Computed values

methylated amorphous SiO2 (a model of SiOCH), with 2.8 Si-CH3 and 1.4 OH per nm², reaction O-H* + Ru(acac)3 → O-Ru(acac)2* + Hacac (Ru(acac)3 = tris(acetylacetonato)ruthenium) at a full inhibitor layer of (dimethylamino)trimethylsilane (bound by SiMe3(NMe2) + H* → SiC3H9* + C2H7N; 0.7 per nm²), 1.45 nm² cell by rev-vdW-DF2//r2SCAN+rVV10 (remark: not checked against measurements; an unconfirmed saddle; crowded by its periodic images; one patch of a glass that a learned potential made; the slab may have a lower form) -> activation barrier relative to the adsorbed state 1.87 eV
Si(111) with all top-layer Si atoms singly H-terminated, reaction Si-H* + MgCp2 → Si-Mg(C5H5)* + CpH (ligand exchange on a hydrogen-ended surface), slab area 1.15 nm² per cell by rev-vdW-DF2//r2SCAN+rVV10 (remark: not checked against measurements) -> activation energy E_a measured from the adsorbed state 1.38 eV, ΔE‡ relative to separated reactants 0.99 eV, reverse barrier height measured from the adsorbed product state 0.88 eV, overall energy barrier including desorption (largest rise from any state to a subsequent one) 1.38 eV